{"compound": "MgZnSe2", "space_group": "P-4m2", "system": "ruthenium at the zinc position (Ru_{Zn}), ordered phase of the alloy", "method": "hybrid DFT (HSE06)", "remark": "less sure for a partly filled d or f shell; the host's gap may be too narrow", "(+2/+1) charge transition level above the VBM [eV]": 0.45, "(+2/+1) charge transition level below the CBM [eV]": 2.50, "(+1/0) charge transition level above the VBM [eV]": 0.91, "donor ionization energy (+1/0) [eV]": 2.03, "acceptor ionization energy (0/−1) [eV]": 2.28, "(0/−1) charge transition level below the CBM [eV]": 0.66}